First-principles data

## rhombohedral SrGe2P2 (R-3m, no. 166)
rev-vdW-DF2 results
enthalpy of formation: -0.47 eV atom⁻¹

## monoclinic RbMoO3Cl (P21/m, no. 11)
revTPSS results
remark: doubtful: it includes the strain energy of another functional's geometry
enthalpy of formation: -1.75 eV atom⁻¹

## triclinic Mg2HgZnSeTe3 (P1, no. 1)
vdW-DF-C09 results
remark: doubtful: it includes the strain energy of another functional's geometry
enthalpy of formation: -0.58 eV atom⁻¹

## hexagonal U2Cr3Si (P63/mmc, no. 194)
rev-vdW-DF2 results
remark: doubtful: it includes the strain energy of another functional's geometry
enthalpy of formation: -0.09 eV atom⁻¹

## rhombohedral Ca2Ni6SiC (R-3m, no. 166)
DFT (r2SCAN) results
enthalpy of formation: -0.31 eV atom⁻¹

## WMnFeGa (P-43m)
DFT (r2SCAN) results
enthalpy of formation: 0.12 eV atom⁻¹

## tetragonal CsCoC4O4 (I-4, no. 82)
WC results
remark: doubtful: it includes the strain energy of another functional's geometry
enthalpy of formation: -0.85 eV atom⁻¹

## ZrNbSn2Se8 (Pm)
HSE06+D3(BJ) results
remark: doubtful: it includes the strain energy of another functional's geometry
enthalpy of formation: -0.75 eV atom⁻¹

## cubic Ti3Cu (Pm-3m, no. 221)
MACE-MPA-0 (machine-learned potential) results
enthalpy of formation: 0.02 eV atom⁻¹

## orthorhombic Ti5Pb3 (Cmmm, no. 65)
PET-OMat-S (machine-learned potential) results
enthalpy of formation: 0.03 eV atom⁻¹

## trigonal Ba3La6CoCu2 (P-31m, no. 162), P-31m order with 33% unlike pairs
MACE-MPA-0 (machine-learned potential) results
enthalpy of formation: 0.02 eV atom⁻¹

## cubic CaTcF6 (Fm-3m, no. 225)
DFT (r2SCAN) results
enthalpy of formation: -2.90 eV atom⁻¹

## orthorhombic HfTi2Pt4Sb4 (Ama2, no. 40)
DFT (r2SCAN) results
enthalpy of formation: -0.92 eV atom⁻¹

## monoclinic YCuTe2 (C2/m, no. 12)
DFT-PBEsol results
enthalpy of formation: -0.91 eV atom⁻¹

## Cu2HgSnSSe3 (Cm)
DFT (r2SCAN) results
enthalpy of formation: -0.35 eV atom⁻¹

## hexagonal SrCuSb (P63/mmc, no. 194)
DFT-PBEsol results
enthalpy of formation: -0.71 eV atom⁻¹